crystal, system, theory, quadrupole coupling eQVzz/h of ³³S [MHz], net spin on the atom (in its Voronoi cell) [electrons]
ZnO, "nearest-neighbor Cu(Zn)–S(O) pair, charge 0, spin 1/2, about Cs symmetry, nucleus: S with 1 Cu at 2.22 Å and 3 Zn at 2.25 to 2.26 Å, part of the defect, 2.22 Å from the atom with the most spin", DD-PBE0 on HSE06 geometries, -7.17, 0.121